| Formula | Space group | Method | Remark | LO phonon at Γ [cm⁻¹] |
|---|---|---|---|---|
| antimony selenoiodide | No. 62 | HSEsol | the highest of several in any direction | 231 |
| rubidium chlorate | No. 160 | DFT-PBEsol | the highest of several in any direction | 1002 |